Computed values

formula & system & method & remark & reactive adsorption energy E_ads vs. gas-phase adsorbate (more negative = stronger binding) [eV] \\
\hline
GeH4 adsorbed on bare monoclinic HfO2(001) & coverage 0.95 per nm², reacted: split into GeH3 (on O) and H (on Hf), 1 Ge-H bond opened & ωB97M-V//r²SCAN+rVV10 & not checked against measurements; the surface is metastable, as it has a lower form; other products may be lower & -1.10 \\